| Compound | Method | Remark | Defect segregation energy, E_seg, from the WSi2 bulk to the boundary (negative for attraction) [eV] |
|---|---|---|---|
| diffusion of the pair of substitutional Sb and a vacancy on Si sites along the (114)[1-10] symmetric tilt grain boundary in C11b WSi2 | DFT (r2SCAN) | not checked against measurements | -2.86 |